Relaxed structures from a DFT study of an O vacancy holding one H in amorphous In-Mg oxide (In:Mg = 5:1)

They can include metastable forms and reference structures, such as a clean host or a free molecule. Learned potentials proposed many of the starting structures, and made any amorphous part.

A periodic cell (HIn50Mg10O84, charge +1), relaxed in HSE06:
145
Lattice="12.3236 0 0 0 12.3236 0 0 0 12.3236" pbc="T T T"
O 6.428 7.398 0.144
O 8.841 1.66 0.404
O 11.315 6.514 0.359
In 1.102 6.612 0.409
In 6.35 5.278 0.485
O 9.439 8.719 0.529
O 3.143 2.832 0.723
O 10.818 11.426 0.664
O 12 3.322 1.233
O 6.385 3.331 1.425
O 2.032 10.189 1.429
O 4.061 0.325 1.452
In 11.776 0.861 1.457
In 12.064 9.793 1.619
Mg 5.975 11.834 1.597
O 4.057 7.748 1.66
O 9.129 5.14 1.75
O 1.756 5.389 1.949
O 8.303 11.659 1.934
In 10.021 7.165 2.082
O 0.72 7.874 2.051
O 1.388 1.291 2.159
Mg 6.054 7.941 2.209
O 6.241 10.006 2.242
In 4.697 2.259 2.251
In 1.669 3.316 2.343
In 3.802 5.754 2.371
O 5.959 5.832 2.507
In 8.556 9.747 2.556
In 8.528 1.233 2.742
In 2.345 11.862 2.696
In 10.834 4.008 2.831
O 8.096 7.717 2.848
In 2.579 8.671 2.847
O 0.144 11.443 2.796
O 6.349 1.024 2.964
O 10.592 9.059 3.048
O 10.633 1.316 3.12
O 3.642 3.798 3.242
In 7.39 4.535 3.289
O 11.03 6.027 3.527
O 8.974 3.2 3.561
Mg 0.767 6.299 3.614
O 0.35 3.803 3.937
O 3.516 10.432 3.914
O 2.901 6.789 4.083
O 5.701 8.194 4.229
In 5.664 10.275 4.228
In 11.741 0.094 4.477
O 1.146 8.878 4.506
O 7.907 9.877 4.587
O 6.213 3.526 4.83
O 4.125 1.614 4.891
O 8.147 5.651 5.013
In 7.794 7.782 4.984
O 1.48 12.144 4.962
O 8.347 0.909 5.064
In 6.199 1.376 5.116
In 11.418 9.063 5.081
Mg 4.042 3.639 5.197
In 9.658 2.574 5.49
In 4.471 7.153 5.459
O 10.668 10.95 5.459
In 10.376 5.735 5.645
O 0.36 6.145 5.679
In 2.237 10.293 5.715
O 6.098 11.622 5.771
O 11.476 1.625 5.959
In 0.513 4.066 6.022
O 9.905 7.773 6.043
In 8.6 11.188 6.013
In 2.512 1.154 6.135
O 4.581 5.26 6.293
Mg 1.562 7.533 6.306
O 2.371 3.236 6.398
In 6.729 4.882 6.417
O 3.361 8.635 6.483
O 6.471 7.194 6.595
O 0.481 9.176 6.854
O 8.272 3.182 6.986
O 3.189 11.693 7.163
O 5.876 1.672 7.469
H 8.789 3.905 7.503
O 8.127 9.678 7.523
In 5.243 11.885 7.691
O 9.382 12.222 7.655
In 11.432 0.688 7.843
O 1.32 1.218 7.974
O 2.474 6.726 8.027
Mg 9.348 8.186 8.029
O 9.41 5.167 8.09
In 8.019 1.344 8.235
In 6.418 8.542 8.168
O 0.411 4.26 8.308
Mg 4.317 5.681 8.288
O 6.297 4.762 8.488
Mg 1.983 3.005 8.562
O 5.056 9.984 8.613
In 3.401 8.604 8.654
O 10.363 2.182 8.754
Mg 10.846 4.064 8.799
In 12.271 9.376 8.793
O 12.229 11.509 9.047
O 6.92 11.954 8.973
In 5.493 2.902 9.117
O 3.639 4.041 9.125
Mg 8.731 10.836 9.17
In 2.138 11.98 9.151
In 1.142 5.961 9.346
O 7.803 7.588 9.276
O 4.826 7.305 9.45
O 10.24 9.304 9.429
O 1.972 9.829 9.417
In 7.979 5.514 9.544
O 12.077 7.394 9.544
O 4.066 0.158 9.965
O 7.75 2.354 9.995
O 9.685 12.112 10.475
O 2.002 2.422 10.579
In 5.696 11.134 10.603
In 9.808 1.902 10.785
O 10.77 3.879 10.804
O 9.314 6.645 10.931
O 7.653 10.196 10.929
O 5.062 2.63 11.102
In 11.749 11.589 11.103
O 1.389 5.043 11.22
In 10.89 8.053 11.178
In 3.38 4.011 11.28
O 1.687 11.896 11.321
O 7.699 4.566 11.439
O 2.323 7.713 11.449
In 7.945 8.233 11.39
O 4.357 9.747 11.454
In 0.327 3.197 11.554
O 11.708 1.335 11.674
In 4.422 7.647 11.734
O 12.309 9.547 11.729
In 2.233 9.848 11.677
In 3.219 1.017 11.829
In 6.932 2.221 11.973
O 6.529 0.097 12.125
In 9.759 5.045 12.14
In 8.665 11.68 12.229
O 4.339 5.527 12.31

A periodic cell (HIn50Mg10O84, charge +1), relaxed in r2SCAN:
145
Lattice="12.3236 0 0 0 12.3236 0 0 0 12.3236" pbc="T T T"
O 4.309 5.531 0.032
O 6.413 7.409 0.175
O 8.851 1.695 0.385
O 11.289 6.506 0.381
In 1.085 6.618 0.425
In 6.343 5.29 0.507
O 9.433 8.749 0.55
O 10.795 11.45 0.635
O 3.115 2.833 0.733
O 11.986 3.357 1.208
In 11.766 0.886 1.419
O 2.034 10.237 1.414
O 4.033 0.333 1.45
O 6.355 3.337 1.469
O 4.042 7.768 1.628
In 12.036 9.806 1.589
Mg 5.952 11.83 1.584
O 9.068 5.124 1.751
O 8.292 11.666 1.919
O 0.729 7.929 2.022
O 1.669 5.438 2.057
In 10.022 7.144 2.113
Mg 6.046 7.943 2.212
O 6.228 9.998 2.22
O 1.319 1.351 2.302
In 4.662 2.243 2.346
In 1.67 3.365 2.251
In 3.779 5.784 2.389
O 5.934 5.859 2.532
In 8.547 9.738 2.526
In 2.332 11.906 2.709
In 8.507 1.217 2.775
In 10.723 3.988 2.763
In 2.622 8.736 2.828
O 0.116 11.458 2.755
O 8.095 7.693 2.853
O 6.325 0.988 2.976
O 10.597 9.045 3.049
O 10.639 1.376 3.087
O 3.582 3.838 3.253
In 7.341 4.523 3.298
O 11.074 5.941 3.522
O 8.937 3.196 3.618
Mg 0.768 6.562 3.623
O 3.509 10.461 3.922
O 0.252 3.512 4.034
O 2.933 6.852 4.091
H 0.083 2.576 4.228
O 5.71 8.204 4.225
In 5.673 10.291 4.228
In 11.675 0.047 4.447
O 1.13 8.822 4.481
O 7.895 9.883 4.563
O 4.073 1.601 4.771
O 6.141 3.5 4.783
O 1.429 12.134 4.947
O 8.346 0.833 5.008
O 8.146 5.621 5.026
In 7.802 7.779 5.001
In 6.181 1.37 5.143
In 11.403 9.037 5.097
Mg 4.031 3.654 5.198
In 4.521 7.136 5.482
O 10.657 10.924 5.481
In 9.559 2.548 5.578
O 0.425 6.179 5.617
In 10.298 5.698 5.737
In 2.213 10.288 5.716
O 6.081 11.62 5.801
O 11.448 1.643 5.884
O 9.899 7.766 5.987
In 8.581 11.159 6.028
In 2.485 1.17 6.096
In 0.507 4.193 6.171
O 4.617 5.231 6.316
Mg 1.616 7.537 6.307
O 2.355 3.265 6.389
In 6.789 4.75 6.457
O 3.388 8.652 6.481
O 6.483 7.183 6.617
O 0.504 9.172 6.846
O 8.119 3.085 6.932
O 3.133 11.702 7.142
O 5.671 1.694 7.427
O 8.191 9.611 7.513
O 9.396 12.233 7.64
In 5.179 11.921 7.71
In 11.418 0.733 7.811
O 1.282 1.258 7.944
O 2.489 6.719 8.007
O 9.54 5.7 8.102
Mg 9.371 7.947 8.089
In 6.434 8.593 8.137
In 8.004 1.382 8.183
Mg 4.355 5.685 8.3
O 0.402 4.303 8.384
O 6.288 4.761 8.534
Mg 1.989 3.02 8.571
O 5.047 10.005 8.631
O 10.329 2.272 8.675
Mg 10.744 4.213 8.704
In 3.401 8.614 8.658
In 12.245 9.38 8.782
O 6.933 11.972 8.911
O 12.213 11.525 9.011
In 5.482 2.879 9.14
O 3.629 4.068 9.145
Mg 8.757 10.817 9.136
In 2.102 12.001 9.128
In 1.203 6.016 9.415
O 7.711 7.625 9.357
O 10.218 9.273 9.434
O 1.955 9.841 9.413
In 7.967 5.549 9.523
O 4.795 7.299 9.492
O 12.08 7.4 9.559
O 4.07 0.167 9.898
O 7.684 2.348 9.984
O 9.681 12.14 10.429
O 1.997 2.423 10.559
In 5.705 11.144 10.581
In 9.77 1.938 10.719
O 10.719 3.923 10.736
O 7.659 10.235 10.913
O 9.279 6.659 10.957
O 5.012 2.585 11.136
In 11.734 11.606 11.07
In 10.872 8.056 11.184
In 3.374 4.02 11.292
O 1.382 5.043 11.277
O 1.68 11.925 11.307
O 7.667 4.549 11.433
O 2.296 7.695 11.406
In 7.918 8.267 11.414
In 0.284 3.219 11.474
O 4.352 9.767 11.46
O 11.682 1.364 11.632
In 4.415 7.649 11.711
O 12.304 9.562 11.716
In 2.223 9.86 11.662
In 3.257 1.028 11.798
In 6.917 2.248 11.999
O 6.507 0.117 12.118
In 9.725 5.04 12.134
In 8.66 11.719 12.208

A periodic cell (HIn50Mg10O84, charge +1), relaxed in HSE06:
145
Lattice="12.3236 0 0 0 12.3236 0 0 0 12.3236" pbc="T T T"
O 4.308 5.523 0.019
O 6.409 7.406 0.163
O 8.83 1.669 0.382
O 11.294 6.533 0.376
In 1.084 6.616 0.436
In 6.333 5.287 0.48
O 9.419 8.747 0.558
O 10.812 11.456 0.645
O 3.109 2.833 0.717
O 12.001 3.363 1.234
O 4.027 0.348 1.437
In 11.769 0.879 1.443
O 6.366 3.335 1.418
O 2.055 10.233 1.412
O 4.055 7.758 1.632
In 12.051 9.809 1.598
Mg 5.944 11.826 1.582
O 9.093 5.136 1.734
O 8.294 11.648 1.913
O 0.748 7.933 2.026
O 1.688 5.428 2.055
In 10.026 7.162 2.108
Mg 6.051 7.936 2.208
O 6.225 10.004 2.238
O 1.33 1.344 2.289
In 4.678 2.264 2.269
In 1.675 3.356 2.263
In 3.791 5.781 2.388
O 5.95 5.83 2.508
In 8.547 9.737 2.547
In 2.335 11.899 2.695
In 8.509 1.201 2.757
In 10.736 4.039 2.756
In 2.634 8.732 2.822
O 0.145 11.449 2.762
O 6.316 1.012 2.947
O 8.104 7.701 2.865
O 10.604 9.051 3.043
O 10.624 1.304 3.102
O 3.602 3.815 3.232
In 7.354 4.512 3.292
O 11.079 5.97 3.514
O 8.967 3.191 3.593
Mg 0.784 6.575 3.623
O 3.503 10.46 3.915
O 0.233 3.506 4.037
O 2.964 6.857 4.071
H 0.039 2.583 4.246
O 5.707 8.192 4.22
In 5.667 10.27 4.232
In 11.684 0.01 4.454
O 1.135 8.832 4.485
O 7.889 9.873 4.581
O 6.163 3.479 4.77
O 4.072 1.611 4.855
O 8.313 0.811 4.981
O 8.121 5.612 5.032
In 7.792 7.77 4.999
O 1.429 12.133 4.97
In 6.161 1.347 5.109
In 11.407 9.008 5.097
Mg 4.022 3.641 5.192
In 9.545 2.49 5.547
In 4.52 7.138 5.485
O 10.654 10.89 5.463
O 0.474 6.197 5.595
In 2.218 10.288 5.709
In 10.266 5.678 5.753
O 6.045 11.615 5.784
O 11.409 1.591 5.888
O 9.895 7.747 5.984
In 8.604 11.149 6.027
In 2.466 1.171 6.12
In 0.502 4.238 6.165
O 4.632 5.227 6.301
Mg 1.614 7.555 6.324
O 2.317 3.268 6.381
In 6.788 4.702 6.445
O 3.381 8.647 6.482
O 6.468 7.223 6.613
O 0.496 9.178 6.848
O 8.155 3.068 6.923
O 3.134 11.701 7.153
O 5.718 1.684 7.464
O 8.212 9.626 7.521
O 9.377 12.259 7.631
In 5.181 11.915 7.701
In 11.413 0.74 7.831
O 1.287 1.253 7.963
O 2.478 6.724 8.022
O 9.534 5.699 8.129
Mg 9.374 7.956 8.106
In 6.454 8.622 8.12
In 7.972 1.379 8.19
Mg 4.346 5.687 8.294
O 0.39 4.324 8.378
O 6.296 4.752 8.512
Mg 1.962 3.029 8.575
O 5.049 9.997 8.613
O 10.367 2.267 8.719
Mg 10.735 4.204 8.717
In 3.408 8.611 8.659
In 12.251 9.392 8.78
O 6.918 11.957 8.918
O 12.21 11.532 9.024
In 5.465 2.896 9.134
O 3.624 4.064 9.138
Mg 8.763 10.826 9.144
In 2.106 11.988 9.128
In 1.18 6.019 9.409
O 7.691 7.642 9.359
O 10.233 9.28 9.43
O 1.962 9.836 9.41
In 7.951 5.578 9.511
O 4.768 7.288 9.504
O 12.104 7.432 9.583
O 4.054 0.157 9.923
O 7.707 2.335 9.996
O 9.692 12.136 10.448
O 1.977 2.445 10.572
In 5.7 11.14 10.58
In 9.777 1.933 10.736
O 10.714 3.925 10.766
O 9.291 6.705 10.938
O 7.661 10.237 10.924
O 5.017 2.603 11.119
In 11.744 11.622 11.086
In 10.879 8.085 11.188
In 3.362 4.023 11.284
O 1.375 5.054 11.269
O 1.677 11.921 11.302
O 7.674 4.6 11.406
In 7.914 8.274 11.421
O 4.35 9.76 11.441
In 0.273 3.232 11.5
O 2.297 7.711 11.456
O 11.682 1.374 11.668
In 4.41 7.648 11.714
O 12.302 9.579 11.733
In 2.226 9.861 11.663
In 3.234 1.031 11.787
In 6.91 2.216 11.977
O 6.499 0.104 12.117
In 9.715 5.09 12.11
In 8.665 11.711 12.212
